| compound | symmetry | case | functional | remark | result |
|---|---|---|---|---|---|
| the gas-phase reaction BFCl2 → BFCl + Cl | - | - | a collision-limit estimate on ωB97M(2)//PBE0-D3(BJ) | not checked against measurements | log10 of an upper bound on the high-pressure rate constant in s⁻¹ at 200 °C -38.4; log10 of an upper bound on the high-pressure rate constant in s⁻¹ at 300 °C -28.7; log10 of an upper bound on the high-pressure rate constant in s⁻¹ at 400 °C -21.9 |
| monoclinic HfO2 | P21/c | O–O complex (O_{i}–O_{i}), charge -1, spin 1/2, about C1 symmetry, nucleus: Hf with 8 O at 2.05 to 2.33 Å, 2.16 Å from the atom with the most spin | PBEsol on HSE06 geometries | this charge is never the stable one; the isotropic part lacks core polarization | A_iso(¹⁷⁷Hf) -16.1 MHz; ¹⁷⁷Hf anisotropic hyperfine parameter b (A∥ = a + 2b) -0.47 MHz |
| ZnMe2 adsorbed on bare amorphous InGaZnO4 | - | molecularly adsorbed at 0.86 per nm² | rev-vdW-DF2//r²SCAN+rVV10 | not checked against measurements; one small patch, and a learned potential made the glass; at best metastable, as a reacted form is lower in r2SCAN+rVV10 | adsorption energy E_ads (negative = exothermic) -0.97 eV |
| H-terminated Si(001)-(2×1) except at the reaction site | - | reaction SiH3* → SiH* + H2(g) (elimination from an adsorbed fragment; the group's H leaves with one of its own H atoms) at the two atoms of one dimer (Ge-SiH3 and Ge-H), 2.36 nm² simulation cell | transition-state theory on ωB97M-V//r²SCAN+rVV10 | not checked against measurements | log10(k/s⁻¹) at 400 °C -3.2; log10(k/s⁻¹) at 600 °C 0.6; log10(k/s⁻¹) at 800 °C 3.0; log10(k/s⁻¹) at 1000 °C 4.7 |
| Ge(100)-(2×1), with one H on each dimer atom | - | band of the wag of CH2 bonded to C and N (mixed with the umbrella of CH3 bonded to C; 3 modes per cell) at the reacting site after the step Ge-H* + Hf(NEtMe)4 → Ge-Hf(NEtMe)3* + HNEtMe, 1.3 nm² cell | rev-vdW-DF2 | the product may have lower forms | ω_harm (intensity-weighted mean) 1336 1/cm |
| (001) face of bare monoclinic WO3 | - | ordered monolayer of the thiol C11H24OS (R-SH → RS* + H*, R = 11-hydroxyundecyl, H* on a surface anion), coverage 1.84 molecules nm⁻², 1 per surface cell | optB88-vdW on rev-vdW-DF2 geometries | this kind of calculation missed its lab check; such changes were mostly too negative; protons moved, so the layer isn't quite the equation's product | work function shift relative to the uncoated surface, from the vacuum potential step in the absence of band bending -1.59 eV |
| Σ11 (441)/(-2-25)[1-10] asymmetric tilt grain boundary in bcc W | - | - | PBEsol | not checked against measurements | work of separation of the interface 5.07 J m-2 |
| SiMe2(NMe2)2 adsorbed on bare anatase TiO2(101) | - | molecularly adsorbed at 0.86 per nm² | r²SCAN+rVV10 | - | total Bader charge summed over the adsorbate atoms, net of nuclear charge 0.18 e; shift in the local vacuum level above the surface upon adsorption -1.33 eV |
| clean NiAl(110) slab | - | Si atom (in H7NSi3; bonded to 2 H and N, and to Ni of the surface) of reacted trisilylamine (split into H7NSi3 (on Al and Ni) and 2 × H (on Ni)), adsorbed at a surface density of 1.08 × 10¹⁴ per cm² | RPBE ΔSCF on r²SCAN+rVV10 geometries | not checked against measurements; other products may be lower | vacuum-referenced Si 2p3/2 BE shift (adsorbate-free substrate's work function added) from the gas-phase SiH3(NSi2H6) value for Si with bonds to 3 H and N -2.19 eV |
| KNbO3 with the defect pyrochlore structure | - | under stress-free conditions | PBEsol | not checked against measurements; the defect-pyrochlore cell's phonons weren't tested | relative energy (perovskite = 0) 263.5 meV per formula unit |
| acetylacetonate transfer from adsorbed Al(acac) to the Ru(10-11) surface to leave a bare Al adatom | - | acac: acetylacetonate | harmonic transition-state theory on RPBE//rev-vdW-DF2 | the barrier may be too low, as DFT didn't follow the whole path | 200 °C forward rate constant, log10(k/s⁻¹) -2.2; 300 °C forward rate constant, log10(k/s⁻¹) 0.5; 400 °C forward rate constant, log10(k/s⁻¹) 2.4; log₁₀(k_−1/s⁻¹), reverse step, per site with θ = 1 for each reacting adsorbate, T = 300 °C 3.1 |
| S substituting for Al at the (112)[1-10] symmetric tilt grain boundary in θ-CuAl2 | - | substituting for Al 1.2 Å from the boundary plane, one solute atom per 0.83 nm² | r²SCAN | not checked against measurements | energy change on moving the solute from a substitutional site in bulk CuAl2 to the segregation site -0.25 eV |
| a shorted capacitor of wurtzite Al0.67Sc0.33N (0001) between Pt(111) electrodes | - | 8 cation planes thick, ordered alloy with zigzag chains of the rarer cation, fcc Pt strained to fit the film, single domain, with 1 N added for each outermost cation at its top interface, polarized toward the top interface, at the interface that the polarization points away from | r²SCAN+rVV10 | not checked against measurements | surface density of contacts between the film's N and the electrode's Pt 10.9 per nm²; minimum d(N–Pt) across the interface (film N, electrode Pt) 2.09 Å; average N–Pt contact length (N in the film, Pt in the electrode) 2.12 Å; surface density of contacts between the film's Sc and the electrode's Pt 14.5 per nm²; minimum d(Sc–Pt) across the interface (film Sc, electrode Pt) 2.66 Å; average Sc–Pt contact length (Sc in the film, Pt in the electrode) 3.32 Å |
| amorphous Ga-Zn oxide (Ga:Zn = 2:1) | - | Ga atom (bonded to 5 O; to 4 O without the defect; 2.50 Å from the defect) at interstitial H (charge -1; as a hydroxyl; nearest metals Ga at 2.4 Å, Ga at 2.4 Å, Ga at 2.5 Å, Ga at 2.5 Å and Ga at 2.6 Å) | r²SCAN | such values missed their lab check; a learned potential made the glass; metals trap two of the electrons, and in HSE06 such forms are almost never as stable as charge +1 | ⁷¹Ga C_Q 19.9 MHz; EFG tensor asymmetry 0.34 |
| Sc-doped wurtzite GaN with Sc on 58.3% of cation sites | - | single-domain, fully relaxed Sc28Ga20N48 supercell, one special quasi-random structure | PBEsol | the same calculation in r2SCAN+rVV10 missed its lab check; uncertain, as one strain is very soft | piezoelectric strain coefficient d33 157.4 pm/V; piezoelectric strain coefficient d31 -50.1 pm/V; piezoelectric strain coefficient d15 -1.1 pm/V |
| tetragonal TiAl3 | I4/mmm | Na solute, rich conditions defined by equilibrium with the elemental solids or by vacancy formation energies falling to zero, other intermetallic or compound phases disregarded | r²SCAN | this method missed its lab check; this route is in doubt | equilibrium activation energy for diffusion by the Al vacancy mechanism, relative to its most stable site (Ti-rich limit) 3.08 eV; equilibrium E_a for Al-vacancy-assisted diffusion from the ground-state site, Al-rich 5.04 eV |
| an isolated pair of neutral Sc and Tl atoms | - | lowest electronic state found, classical scattering by the repulsive part of the potential, by centre-of-mass energy | scalar-relativistic MP2 | not checked against measurements; less sure, as one determinant describes the pair poorly | cross section for momentum transfer at an energy of 100 eV 4.87 Å² |
| H-terminated Si(100)-(2×1) (one H per dimer atom) | - | surface Si atom (bonded to 3 Si, and to Al of the adsorbate; level with the adsorbate-free surface's top heavy atom) beside the adsorbed product of the step Si-H* + AlMe3 → Si-AlMe2* + CH4, adsorbed at a surface density of 0.85 × 10¹⁴ per cm² | r²SCAN ΔSCF on r²SCAN+rVV10 geometries | its lab check passed, but had no case like this; the product may have lower forms | Si 2p3/2 binding energy (referenced to the vacuum level of the adsorbate-free surface, calibrated to one measured line) 103.64 eV; Si 2p3/2 binding energy shift relative to the substrate peak -0.21 eV; initial-state Si 2p3/2 chemical shift referenced to the substrate signal -0.31 eV; core-hole screening contribution to the Si 2p3/2 BE shift relative to the substrate signal 0.10 eV |
| clean RuAl(110) slab | - | surface Al atom (bonded to 6 Ru and 4 Al, and to Cl and Si of the adsorbate; level with the adsorbate-free surface's top heavy atom) beside reacted SiCl2 (split into ClSi (on Al and Ru) and Cl (on Al and Ru)), adsorbed at a surface density of 1.00 × 10¹⁴ per cm² | PBEsol ΔSCF on r²SCAN+rVV10 geometries | its lab check passed, but had no case like this; other products may be lower | Al 2p3/2 binding energy shift relative to the substrate peak 0.95 eV |
| the aqueous cleavage of the Ge-Ge bond of GeH(GeH3)2-GeH3 (a cluster model of germanium) by HF | - | 3 further explicit waters, etchant at 1 mol/L, direct path with no adduct | ωB97M-V/C-PCM//B3LYP-D4 | this method missed its lab check; the change with temperature is unreliable; ωB97M-V's barriers for Ge and SiGe are far above those from measured etch rates | decadic logarithm of the Eyring–Polanyi rate per bond in s⁻¹ at 80 °C with etchant at 1 mol dm⁻³ -14.9 |
| clean (110) surface of molybdenum | - | reaction SiH3(NiPr2) → C6H16NSi* + H* (by C-H scission; SiH3(NiPr2) = (diisopropylamino)silane), 1.12 nm² periodic slab model | r²SCAN+rVV10 | not checked against measurements | ΔE_rxn (separated reactants → adsorbed products) -3.34 eV |
| reaction of adsorbed N,N'-dimethylacetamidinate with adsorbed H2O to give adsorbed N,N'-dimethylacetamidine and adsorbed OH on Cu(111) | - | HMe-amd: N,N'-dimethylacetamidine, Me-amd: N,N'-dimethylacetamidinate | harmonic transition-state theory on RPBE//rev-vdW-DF2 | - | common logarithm of the rate constant of the forward reaction in s⁻¹ per site, at 200 °C and unit coverages 7.0; common logarithm of the rate constant of the forward reaction in s⁻¹ per site, at 300 °C and unit coverages 7.6; common logarithm of the rate constant of the forward reaction in s⁻¹ per site, at 400 °C and unit coverages 8.0; log₁₀(k_−1/s⁻¹), reverse step, per site with θ = 1 for each reacting adsorbate, T = 300 °C 9.6 |
| amorphous SiO2 with 4.1 OH per nm² | - | reaction [C4H12NSi]* + Mo(cht)(CO)3 → [C4H12NSi]Mo(cht)(CO)2* + CO (Mo(cht)(CO)3 = tricarbonyl(cycloheptatriene)molybdenum) at a full inhibitor layer of bis(dimethylamino)dimethylsilane (bound by SiMe2(NMe2)2 + H* → SiC4H12N* + C2H7N; 2.1 per nm²), less one molecule per cell,, 1.45 nm² cell | rev-vdW-DF2//r²SCAN+rVV10 | not checked against measurements; one patch of a glass that a learned potential made; the reference layer relaxed to a lower form; the slab has a lower form | ΔE_rxn (separated reactants → adsorbed products) 0.80 eV; reaction energy including product desorption, relative to the separated reactants 0.98 eV |
| heavily doped GaAs (F-43m) with 1.56% substitution of Ga by Cd ([Cd] = 3.4×10²⁰ cm⁻³) | - | periodically repeated neutral dopants, lattice constants fixed at the undoped r2SCAN values, no SOC | LAK on r²SCAN geometries | not checked against measurements | Fermi velocity relative to that of the undoped band, corrected for supercell zone folding 0.93; fraction of spectral weight remaining in the unfolded band at the Fermi surface (FS) 84 %; Cd-projected weight of the band at E_F 3.3 %; wavefunction weight of the undoped band on the replaced atom at k_F 0.4 % |
| hydroxylated monoclinic ZrO2(-111) (4.5 bridging OH per nm²) with adsorbed Br2 | - | molecularly adsorbed at 0.75 per nm² | r²SCAN+rVV10 | a bond of the surface opens | shortest bond from adsorbate Br to surface Zr 2.97 Å; shortest bond from adsorbate Br to surface O 2.26 Å; shortest H-bond distance r(H···Br), surface O-H donor 2.55 Å; largest change in Br-Br bond length on adsorption 0.136 Å |
| monoclinic Ga2O3 | - | interstitial Ga (Ga_{i}), charge state +3, at the Ga site coordinated by 6 O at 1.94–2.08 Å | r²SCAN | - | net Bader charge of one gallium atom located 1.4 Å from the centre of the defect 1.85 e; net Bader charge of one gallium atom located 1.5 Å from the centre of the defect 1.83 e; average Bader charge of 2 O atoms 2.0 Å from the defect center -1.28 e; net Bader charge of one oxygen atom located 2.1 Å from the centre of the defect -1.31 e; average Bader charge of 3 O atoms 2.2 Å from the defect center -1.28 e; average Bader charge of 2 O atoms 3.4 Å from the defect center -1.31 e |
| hydroxylated α-Al2O3(0001) surface with 15.3 bridging OH groups per nm² | - | band of the O-H stretch of hydrogen-bonded OH bonded to two Al (the 3rd highest in wavenumber of 3 such; one mode per cell) at the reacting site after the step O-H* + MoF6 → O-MoF5* + HF, slab model with a cell area of 1.4 nm² | PBEsol | the product may have lower forms | average length of the stretching bonds 0.983 Å |
| originally bare AlN(10-10) in which 3.2 N per nm² were replaced by 3 F apiece | - | in-plane supercell area: 0.93 nm2 | r²SCAN+rVV10 | - | modification-induced vacuum level shift, measured against the potential deep inside the slab 3.55 eV |
| tetragonal Hf2Ni2Sn | P42/mnm | r2SCAN lattice parameters and atomic positions | r²SCAN | - | ballistic-limit conductance per cross-sectional area, current crossing the (001) plane 0.331 ×10¹⁵ S/m²; ballistic-limit conductance per cross-sectional area, current crossing the (100) plane 0.233 ×10¹⁵ S/m²; ballistic-limit conductance per cross-sectional area, current crossing the (110) plane 0.224 ×10¹⁵ S/m²; ballistic-limit conductance per cross-sectional area, current crossing the (101) plane 0.298 ×10¹⁵ S/m²; ballistic-limit conductance per cross-sectional area, current crossing the (111) plane 0.282 ×10¹⁵ S/m² |
| restructured amorphous Si3N4 with fluorine and NH | - | one impact of a neutral 25 eV Ar atom, incident along the normal, aimed at a point 0.1 Å from the middle of the widest gap between the top atoms, on a line that passes 0.24 Å from H 1.7 Å below the top and 0.37 Å from N 2.5 Å below the top, slab at 0 K | r²SCAN molecular dynamics | not checked against measurements; the total energy wasn't well conserved; one trajectory, not a mean; a learned potential made the glass | kinetic energy of the scattered Ar 2.10 eV; Ar energy retention on reflection 8.4 % |
| gaseous SeCl3⁻ | - | singlet, anion of: selenium trichloride | ωB97X-D3(BJ) | - | net atomic charge of selenium in the Hirshfeld scheme 0.08 e; lowest Hirshfeld (stockholder) charge at any one chlorine centre -0.45 e; highest Hirshfeld charge on any Cl atom -0.18 e |
| zinc-blende AlP | F-43m | interstitial Zn | r²SCAN | a lower state may be missing | number of unpaired electrons in the +2 charge state 0.0; number of unpaired electrons in the +1 charge state 1; number of unpaired electrons in the 0 charge state 0.0 |